Relaxed structures from a DFT study of N on Se's site next to a vacancy of Se in ZnSe (F-43m)

They can include metastable forms, forms that only their symmetry keeps from distorting, and reference structures, such as a clean host or a free molecule. Many lattices were held, and may come from another functional. Learned potentials proposed many of the starting structures, and made any amorphous part.

A supercell with the defect (1 N, 106 Se and 108 Zn atoms, charge +1), relaxed in r2SCAN:
215
Lattice="0 16.9995 0 -16.9995 0 0 0 0 16.9995" pbc="T T T"
Zn -11.342 -0.001 0.001
Zn -14.206 2.789 0.008
Zn -8.494 2.828 -0.002
Zn -11.338 5.661 0.002
Zn -0.002 5.653 -0.001
Zn -14.171 8.511 -0.001
Zn -8.489 8.516 0.003
Zn -11.341 11.343 -0.001
Zn -8.493 14.182 0.005
Zn -2.497 14.499 0.206
Zn -0.282 16.833 0.167
N -1.392 15.662 1.337
Se -4.173 1.347 1.429
Se -15.653 1.357 1.385
Se -9.917 1.413 1.414
Se -12.766 4.231 1.405
Se -7.061 4.228 1.421
Se -1.416 4.24 1.408
Se -15.582 7.082 1.413
Se -9.914 7.09 1.414
Se -4.247 7.087 1.415
Se -12.782 9.95 1.425
Se -7.049 9.95 1.409
Se -1.378 9.91 1.392
Se -15.68 12.825 1.449
Se -9.916 12.756 1.411
Se -4.157 12.869 1.381
Se -12.768 15.584 1.415
Se -7.062 15.584 1.415
Zn -16.993 14.745 2.257
Zn -3.176 11.024 2.481
Zn -2.497 16.793 2.5
Zn -14.199 0.018 2.82
Zn -16.989 2.814 2.82
Zn -11.344 2.825 2.822
Zn -5.613 2.785 2.807
Zn -8.499 5.647 2.818
Zn -2.839 5.639 2.81
Zn -14.165 5.65 2.823
Zn -0.018 8.446 2.835
Zn -11.341 8.513 2.82
Zn -5.701 8.472 2.825
Zn -8.505 11.333 2.817
Zn -14.18 11.417 2.818
Zn -11.328 14.19 2.809
Zn -5.662 14.156 2.843
Zn -8.493 16.994 2.817
Se -4.157 15.619 4.13
Se -12.763 1.409 4.242
Se -7.075 1.414 4.232
Se -1.44 1.365 4.16
Se -15.583 4.244 4.242
Se -9.917 4.239 4.241
Se -4.248 4.24 4.24
Se -12.74 7.073 4.236
Se -1.417 7.052 4.246
Se -15.568 9.904 4.212
Se -9.916 9.92 4.243
Se -12.739 12.759 4.24
Se -7.093 12.76 4.24
Se -15.679 15.551 4.175
Se -9.916 15.588 4.243
Se -7.091 7.073 4.251
Se -4.262 9.905 4.275
Zn -5.63 0.008 5.6
Zn -0.001 0.055 5.6
Zn -2.825 2.79 5.612
Zn -2.825 8.438 5.649
Zn -14.18 14.181 5.583
Zn -11.341 0.001 5.656
Zn -14.164 2.834 5.658
Zn -8.497 2.823 5.657
Zn -16.989 5.639 5.674
Zn -5.668 5.647 5.658
Zn -11.324 5.654 5.663
Zn -14.132 8.466 5.659
Zn -8.509 8.496 5.663
Zn -11.325 11.335 5.665
Zn -5.723 11.348 5.652
Zn -8.505 14.183 5.667
Zn -16.66 10.984 6.016
Zn -3.176 14.519 5.975
Se -12.782 15.575 7.05
Se -15.589 1.412 7.069
Se -9.917 1.409 7.074
Se -4.24 1.406 7.067
Se -12.749 4.248 7.08
Se -7.083 4.243 7.079
Se -1.425 4.223 7.059
Se -15.585 7.084 7.08
Se -9.917 7.082 7.081
Se -4.253 7.077 7.082
Se -12.753 9.92 7.079
Se -7.085 9.917 7.082
Se -1.456 9.889 7.111
Se -4.262 12.725 7.094
Se -15.568 12.788 7.096
Se -9.916 12.756 7.08
Se -7.049 15.591 7.05
Se -1.378 15.608 7.09
Zn -14.171 0.001 8.489
Zn -2.828 0.03 8.524
Zn -11.33 2.826 8.498
Zn -5.663 2.823 8.492
Zn 0.001 2.833 8.491
Zn -2.83 5.643 8.491
Zn -14.161 5.661 8.502
Zn -8.499 5.662 8.499
Zn -16.997 8.455 8.545
Zn -11.33 8.496 8.503
Zn -5.67 8.497 8.503
Zn -14.132 11.34 8.534
Zn -8.508 11.337 8.503
Zn -11.341 14.18 8.487
Zn -5.702 14.175 8.528
Zn -8.488 16.997 8.483
Zn -2.825 11.35 8.561
Zn -0.019 14.165 8.554
Se -12.753 1.411 9.91
Se -7.082 1.413 9.91
Se -1.409 1.426 9.924
Se -15.583 4.247 9.914
Se -9.917 4.248 9.914
Se -4.251 4.245 9.913
Se -12.75 7.084 9.916
Se -7.083 7.084 9.915
Se -1.43 7.065 9.934
Se -15.584 9.92 9.915
Se -9.917 9.918 9.917
Se -4.253 9.918 9.923
Se -7.091 12.749 9.927
Se -12.74 12.764 9.927
Se -1.417 12.753 9.948
Se -15.582 15.587 9.917
Se -9.914 15.585 9.91
Se -4.248 15.584 9.912
Zn -5.673 0.003 11.339
Zn -0.002 0.002 11.347
Zn -14.165 2.827 11.338
Zn -8.501 2.829 11.332
Zn -2.837 2.836 11.344
Zn -11.331 5.662 11.337
Zn -5.666 5.664 11.335
Zn -14.161 8.497 11.339
Zn -8.498 8.501 11.337
Zn -11.323 11.337 11.346
Zn -14.165 14.177 11.349
Zn -11.338 16.998 11.339
Zn -16.996 5.649 11.351
Zn -2.83 8.508 11.356
Zn -16.989 11.326 11.361
Zn -5.668 11.341 11.353
Zn -8.499 14.181 11.353
Zn -2.839 14.19 11.361
Se -4.253 1.417 12.749
Se -7.085 4.251 12.748
Se -15.582 1.414 12.755
Se -9.916 1.414 12.75
Se -12.75 4.249 12.75
Se -1.413 4.235 12.764
Se -15.583 7.086 12.752
Se -9.917 7.086 12.751
Se -4.251 7.086 12.755
Se -12.749 9.919 12.752
Se -7.083 9.92 12.757
Se -1.425 9.94 12.776
Se -15.583 12.758 12.756
Se -9.917 12.758 12.761
Se -4.248 12.759 12.76
Se -12.766 15.595 12.769
Se -7.061 15.579 12.772
Se -1.416 15.592 12.759
Zn -8.494 0.002 14.172
Zn -2.849 0.01 14.183
Zn -11.338 2.829 14.171
Zn -5.672 2.834 14.165
Zn -0.001 2.805 14.195
Zn -14.165 5.661 14.173
Zn -8.501 5.668 14.17
Zn -2.837 5.656 14.163
Zn -11.33 8.502 14.173
Zn -5.663 8.507 14.177
Zn 0.001 8.509 14.167
Zn -14.164 11.341 14.165
Zn -8.496 11.343 14.176
Zn -2.824 11.387 14.209
Zn -16.989 14.179 14.185
Zn -11.344 14.177 14.175
Zn -5.613 14.192 14.215
Zn -14.206 16.992 14.211
Se -12.755 1.414 15.586
Se -7.076 1.413 15.587
Se -1.421 1.39 15.609
Se -15.582 4.245 15.585
Se -9.916 4.249 15.585
Se -4.253 4.25 15.583
Se -12.753 7.089 15.589
Se -7.082 7.089 15.587
Se -1.409 7.075 15.574
Se -15.589 9.93 15.588
Se -9.917 9.926 15.591
Se -4.24 9.933 15.593
Se -12.763 12.758 15.59
Se -7.075 12.767 15.586
Se -1.44 12.839 15.634
Se -15.653 15.615 15.642
Se -9.917 15.586 15.587
Se -4.173 15.57 15.653
Zn -0.001 11.4 16.945
Zn -5.627 0.011 16.989
Zn -2.849 2.817 16.99
Zn -5.673 5.661 16.997
Zn -2.828 8.475 16.969
Zn -5.63 11.399 16.991
Zn -14.2 14.179 16.981
